Computed values

When TlBa2SbO6 (space group R-3) is calculated with r2SCAN, the energy cost of O2 loss is 2.98 eV per molecule and the first-step weight loss due to O2 release is 2.3 %.
We ran r2SCAN on Ba2ZnOsO6 (space group Fm-3m) and found that its energy cost of O2 loss is 4.46 eV per molecule and its first-step weight loss due to O2 release is 4.6 %.
When double perovskite barium manganese tungstate is calculated with r2SCAN, the energy cost of O2 loss is 8.45 eV per molecule and the first-step weight loss due to O2 release is 10.5 %.
When Cs2Li2PbO4 (space group P-1) is calculated with r2SCAN (remark: the crystal is unstable), the energy cost of O2 loss is 0.23 eV per molecule.